First-principles data

bare rutile SnO2(110), ordered monolayer of the phosphonic acid C4H11O3P (R-PO(OH)2 → RPO3H* + H*, R = butyl, H* on a surface anion)
functional: BEEF-vdW on rev-vdW-DF2 geometries
remark: not checked against measurements; sensitive to the slab's thickness; a small difference, which magnifies errors; at one density or more, not every molecule is bonded to the surface; at one density or more, protons moved, so the layer isn't quite the equation's product; at one density or more, a proton has passed between the heads, so the equation gives their average form
reaction energy per added molecule (on going from 3.11 to 4.66 per nm², negative if favourable): -0.9 eV

pristine (110) face of NiAl, ordered monolayer of the alcohol C8H18O (R-OH → RO* + ½ H2, R = octyl)
functional: optB88-vdW on rev-vdW-DF2 geometries
remark: not checked against measurements; a small difference, which magnifies errors
reaction energy per added molecule (on going from 3.46 to 4.33 per nm², negative if favourable): -2.3 eV

clean (001) surface of monoclinic ZrO2, ordered monolayer of the phosphonic acid C10H6F17O3P (R-PO(OH)2 → RPO3H* + H*, R = 1H,1H,2H,2H-perfluorodecyl, H* on a surface anion)
functional: optB88-vdW on rev-vdW-DF2 geometries
remark: not checked against measurements; the surface may rebuild to a lower form; a small difference, which magnifies errors; at one density or more, protons moved, so the layer isn't quite the equation's product; at one density or more, includes a rearrangement of the surface; at one density or more, the reference surface relaxed to a lower form
reaction energy per added molecule (on going from 1.86 to 2.48 per nm², negative if favourable): -3.7 eV

bare Ru(0001), ordered monolayer of the thiol C6H6S (R-SH → RS* + ½ H2, R = phenyl)
functional: r2SCAN+rVV10 on rev-vdW-DF2 geometries
remark: not checked against measurements; a small difference, which magnifies errors; at one density or more, a ring has leant over, and binds through its carbons
reaction energy per added molecule (on going from 3.17 to 3.97 per nm², negative if favourable): -2.0 eV
reaction energy per added molecule (on going from 3.97 to 4.54 per nm², negative if favourable): -1.7 eV

Al2O3(1-102) (α phase, clean surface), ordered monolayer of the carboxylic acid C19H38O2 (R-COOH → RCOO* + H*, R = octadecyl, H* on a surface anion)
functional: optB88-vdW on rev-vdW-DF2 geometries
remark: not checked against measurements; a small difference, which magnifies errors
reaction energy per added molecule (on going from 2.74 to 4.11 per nm², negative if favourable): -5.8 eV

pristine (100) face of TiC, ordered monolayer of the phosphonic acid C6H7O3P (R-PO(OH)2 → RPO3H* + ½ H2, R = phenyl)
functional: r2SCAN+rVV10 on rev-vdW-DF2 geometries
remark: not checked against measurements; a small difference, which magnifies errors
reaction energy per added molecule (on going from 3.06 to 3.57 per nm², negative if favourable): -3.0 eV
reaction energy per added molecule (on going from 3.57 to 4.29 per nm², negative if favourable): -2.0 eV

bare AlN(10-10), ordered monolayer of the thiol C11H22S (R-SH → RS* + H*, R = undec-10-enyl, H* on a surface anion)
functional: r2SCAN+rVV10 on rev-vdW-DF2 geometries
remark: not checked against measurements; a small difference, which magnifies errors
reaction energy per added molecule (on going from 2.59 to 3.24 per nm², negative if favourable): -4.0 eV
reaction energy per added molecule (on going from 3.24 to 4.32 per nm², negative if favourable): -3.8 eV

pristine (10-10) face of GaN, ordered monolayer of the phosphonic acid C6H2F5O3P (R-PO(OH)2 → RPO3H* + H*, R = pentafluorophenyl, H* on a surface anion)
functional: rev-vdW-DF2
remark: not checked against measurements; a small difference, which magnifies errors; at one density or more, protons moved, so the layer isn't quite the equation's product
reaction energy per added molecule (on going from 2.43 to 3.04 per nm², negative if favourable): -6.1 eV
reaction energy per added molecule (on going from 3.04 to 4.06 per nm², negative if favourable): -1.6 eV

pristine (110) face of RuAl, ordered monolayer of the carboxylic acid C13H10O2 (R-COOH → RCOO* + ½ H2, R = biphenyl-4-yl)
functional: rev-vdW-DF2
remark: not checked against measurements; r2SCAN+rVV10's magnetism here may be an artefact; a small difference, which magnifies errors
reaction energy per added molecule (on going from 3.19 to 3.99 per nm², negative if favourable): -2.4 eV

bare rutile GeO2(110), ordered monolayer of the thiol C18H38S (R-SH → RS* + H*, R = octadecyl, H* on a surface anion)
functional: rev-vdW-DF2
remark: not checked against measurements; sensitive to the slab's thickness; a small difference, which magnifies errors
reaction energy per added molecule (on going from 2.80 to 3.74 per nm², negative if favourable): -2.1 eV

bare Al(111), ordered monolayer of the phosphonic acid C11H25O3P (R-PO(OH)2 → RPO3H* + ½ H2, R = undecyl)
functional: rev-vdW-DF2
remark: not checked against measurements; a thicker slab binds a little more weakly; a small difference, which magnifies errors
reaction energy per added molecule (on going from 3.63 to 4.15 per nm², negative if favourable): -3.4 eV
reaction energy per added molecule (on going from 4.15 to 4.84 per nm², negative if favourable): -2.8 eV

pristine Ta-terminated θ-TaN (0001) surface, ordered monolayer of the thiol C8H18S (R-SH → RS* + ½ H2, R = octyl)
functional: optB88-vdW on rev-vdW-DF2 geometries
remark: not checked against measurements; the uncoated surface has a lower, rebuilt form; a small difference, which magnifies errors
reaction energy per added molecule (on going from 3.84 to 4.48 per nm², negative if favourable): -4.2 eV
reaction energy per added molecule (on going from 4.48 to 5.38 per nm², negative if favourable): -2.1 eV

Cu(100) (clean surface), ordered monolayer of the alkyne C12H5F17 (R-C≡CH → RCC* + ½ H2, R = 1H,1H,2H,2H-perfluorodecyl)
functional: BEEF-vdW on rev-vdW-DF2 geometries
remark: not checked against measurements; a small difference, which magnifies errors
reaction energy per added molecule (on going from 2.25 to 2.63 per nm², negative if favourable): -2.1 eV
reaction energy per added molecule (on going from 2.63 to 3.16 per nm², negative if favourable): -1.1 eV

bare tetragonal SrTiO3(001), SrO-ended, ordered monolayer of the phosphonic acid C6H7O3P (R-PO(OH)2 → RPO3H* + H*, R = phenyl, H* on a surface anion)
functional: rev-vdW-DF2
remark: not checked against measurements; a small difference, which magnifies errors; at one density or more, protons moved, so the layer isn't quite the equation's product; at one density or more, includes a rearrangement of the surface
reaction energy per added molecule (on going from 2.20 to 3.30 per nm², negative if favourable): -2.2 eV

pristine (100) face of TiN, ordered monolayer of the carboxylic acid C7H5F9O2 (R-COOH → RCOO* + ½ H2, R = 1H,1H,2H,2H-perfluorohexyl)
functional: rev-vdW-DF2
remark: not checked against measurements; a small difference, which magnifies errors
reaction energy per added molecule (on going from 2.80 to 3.20 per nm², negative if favourable): -2.8 eV
reaction energy per added molecule (on going from 3.20 to 3.74 per nm², negative if favourable): -2.6 eV

bare ZrN(100), ordered monolayer of the phosphonic acid C12H27O3P (R-PO(OH)2 → RPO3H* + ½ H2, R = dodecyl)
functional: rev-vdW-DF2
remark: not checked against measurements; a small difference, which magnifies errors
reaction energy per added molecule (on going from 3.18 to 3.82 per nm², negative if favourable): -4.9 eV
reaction energy per added molecule (on going from 3.82 to 4.77 per nm², negative if favourable): -4.7 eV

H-terminated Si(110) (one H per surface Si atom), ordered monolayer of the alkyne C8H6 (Si-H* + R-C≡CH → Si-CH=CHR*, R = phenyl)
functional: rev-vdW-DF2
remark: not checked against measurements; a small difference, which magnifies errors
reaction energy per added molecule (on going from 3.19 to 4.79 per nm², negative if favourable): -2.5 eV

bare rutile TiO2(110), ordered monolayer of the phosphonic acid C7H9O3P (R-PO(OH)2 → RPO3H* + H*, R = benzyl, H* on a surface anion)
functional: rev-vdW-DF2
remark: not checked against measurements; sensitive to the slab's thickness; a small difference, which magnifies errors; at one density or more, protons moved, so the layer isn't quite the equation's product
reaction energy per added molecule (on going from 2.61 to 3.49 per nm², negative if favourable): -2.0 eV

Ni(111) (clean surface), ordered monolayer of the thiol C18H38S (R-SH → RS* + ½ H2, R = octadecyl)
functional: BEEF-vdW on rev-vdW-DF2 geometries
remark: not checked against measurements; a small difference, which magnifies errors
reaction energy per added molecule (on going from 3.85 to 4.81 per nm², negative if favourable): -1.9 eV
reaction energy per added molecule (on going from 4.81 to 5.50 per nm², negative if favourable): -2.6 eV

Au(111) (clean surface), ordered monolayer of the thiol C11H22S (R-SH → RS* + ½ H2, R = undec-10-enyl)
functional: r2SCAN+rVV10 on rev-vdW-DF2 geometries
remark: not checked against measurements; without the metal adatoms that real thiolates bind; without the herringbone reconstruction; a small difference, which magnifies errors
reaction energy per added molecule (on going from 3.92 to 4.58 per nm², negative if favourable): -1.4 eV
reaction energy per added molecule (on going from 4.58 to 5.49 per nm², negative if favourable): -0.7 eV

bare β-Mo2N-type tetragonal W2N(001), ordered monolayer of the amine C4H11N (R-NH2 → RNH2*, R = butyl)
functional: rev-vdW-DF2
remark: not checked against measurements; the uncoated surface has a lower, rebuilt form; a small difference, which magnifies errors
reaction energy per added molecule (on going from 3.64 to 5.46 per nm², negative if favourable): -1.4 eV

pristine (110) face of RuO2, ordered monolayer of the carboxylic acid C19H38O2 (R-COOH → RCOO* + H*, R = octadecyl, H* on a surface anion)
functional: r2SCAN+rVV10 on rev-vdW-DF2 geometries
remark: not checked against measurements; r2SCAN+rVV10's magnetism here may be an artefact; a small difference, which magnifies errors; at one density or more, without spin, though the layer may be magnetic
reaction energy per added molecule (on going from 2.55 to 3.40 per nm², negative if favourable): -3.0 eV

bare Pt(111), ordered monolayer of the phosphonic acid C12H27O3P (R-PO(OH)2 → RPO3H* + ½ H2, R = dodecyl)
functional: r2SCAN+rVV10 on rev-vdW-DF2 geometries
remark: not checked against measurements; a small difference, which magnifies errors
reaction energy per added molecule (on going from 3.75 to 4.28 per nm², negative if favourable): -1.4 eV

clean wurtzite ZnO(10-10), ordered monolayer of the carboxylic acid C3H6O2 (R-COOH → RCOO* + H*, R = ethyl, H* on a surface anion)
functional: BEEF-vdW on rev-vdW-DF2 geometries
remark: not checked against measurements; a small difference, which magnifies errors
reaction energy per added molecule (on going from 2.98 to 3.98 per nm², negative if favourable): -1.3 eV
reaction energy per added molecule (on going from 3.98 to 4.47 per nm², negative if favourable): -0.8 eV